ilmenite NaBiO3 in #148 was studied in r2SCAN's bands fitted to HSE06's (with spin-orbit coupling), where its Eg used (HSE06+SOC) equals 2.70 eV.
Within r2SCAN's bands fitted to HSE06's (with spin-orbit coupling), monoclinic H2 Na1 P1 in #15 is found to have an Eg used (HSE06+SOC) of 3.12 eV.
cubic Ba2 In1 O6 Sb1 in #225 was studied in r2SCAN's bands fitted to HSE06's (with spin-orbit coupling), where its Eg used (HSE06+SOC) equals 2.62 eV.
SnP2Se6 in R3 was studied in r2SCAN's bands fitted to HSE06's (with spin-orbit coupling), where its Eg used (HSE06+SOC) equals 1.51 eV.
AlSiTe in R-3m was studied in r2SCAN's bands fitted to HSE06's (with spin-orbit coupling), where its Eg used (HSE06+SOC) equals 1.44 eV.
monoclinic Cu2 Se3 Si1 in #9 (temperature: 600, bands: hse06, carriers: holes, doping: 19) was studied in r2SCAN's bands fitted to HSE06's (with spin-orbit coupling), where its Eg used (HSE06+SOC) equals 1.41 eV.
Within r2SCAN's bands fitted to HSE06's (with spin-orbit coupling), orthorhombic F1 Ga1 O1 in #31 is found to have an Eg used (HSE06+SOC) of 4.15 eV.
Cu2BeSnS4 in I-42m was studied in r2SCAN's bands fitted to HSE06's (with spin-orbit coupling), where its Eg used (HSE06+SOC) equals 1.16 eV.
Within r2SCAN's bands fitted to HSE06's (with spin-orbit coupling), tetragonal Al2 Ge1 Mg1 N4 in #121 is found to have an Eg used (HSE06+SOC) of 4.69 eV.
cubic As7 Ga8 Sb1 in #216 was studied in r2SCAN's bands fitted to HSE06's (with spin-orbit coupling), where its Eg used (HSE06+SOC) equals 0.83 eV.
trigonal Cd1 Mg2 O3 in #164 was studied in r2SCAN's bands fitted to HSE06's (with spin-orbit coupling), where its Eg used (HSE06+SOC) equals 3.67 eV.
orthorhombic Ca3 Pb1 Se4 in #47 was studied in r2SCAN's bands fitted to HSE06's (with spin-orbit coupling), where its Eg used (HSE06+SOC) equals 1.88 eV.
tetragonal Ag2 Cd1 Si1 Te4 in #121 was studied in r2SCAN's bands fitted to HSE06's (with spin-orbit coupling), where its Eg used (HSE06+SOC) equals 0.86 eV.
Within r2SCAN's bands fitted to HSE06's (with spin-orbit coupling), hexagonal As1 Ca1 Rb1 in #194 (temperature: 900, bands: hse06, carriers: holes, doping: 19) is found to have an Eg used (HSE06+SOC) of 1.37 eV.
Within r2SCAN's bands fitted to HSE06's (with spin-orbit coupling), zinc-blende GaAs in F-43m is found to have an Eg used (HSE06+SOC) of 1.34 eV.
rhombohedral Ca1 Ge1 Se2 in #166 (temperature: 900, bands: hse06, carriers: holes, doping: 19) was studied in r2SCAN's bands fitted to HSE06's (with spin-orbit coupling), where its Eg used (HSE06+SOC) equals 1.91 eV.
AgCd2GaS4 in Pmn21 was studied in r2SCAN's bands fitted to HSE06's (with spin-orbit coupling), where its Eg used (HSE06+SOC) equals 2.22 eV.
Within r2SCAN's bands fitted to HSE06's (with spin-orbit coupling), LuAl3C3 in P63/mmc is found to have an Eg used (HSE06+SOC) of 0.69 eV.
Within r2SCAN's bands fitted to HSE06's (with spin-orbit coupling), orthorhombic S2 Sc2 Se1 in #70 (temperature: 600, bands: hse06, carriers: electrons, doping: 19) is found to have an Eg used (HSE06+SOC) of 1.49 eV.
orthorhombic Lu2 O6 U1 in #71 was studied in r2SCAN's bands fitted to HSE06's (with spin-orbit coupling), where its Eg used (HSE06+SOC) equals 2.70 eV.
Within r2SCAN's bands fitted to HSE06's (with spin-orbit coupling), Zn5Se4S in I-4 (temperature: 900, bands: hse06, carriers: holes, doping: 19) is found to have an Eg used (HSE06+SOC) of 2.38 eV.
Al8SbAs7 in F-43m was studied in r2SCAN's bands fitted to HSE06's (with spin-orbit coupling), where its Eg used (HSE06+SOC) equals 1.53 eV.
BiScS3 in Pnma (temperature: 600, bands: hse06, carriers: holes, doping: 19) was studied in r2SCAN's bands fitted to HSE06's (with spin-orbit coupling), where its Eg used (HSE06+SOC) equals 1.80 eV.
Within r2SCAN's bands fitted to HSE06's (with spin-orbit coupling), stannite Cu2ZnGeS4 in I-42m is found to have an Eg used (HSE06+SOC) of 1.66 eV.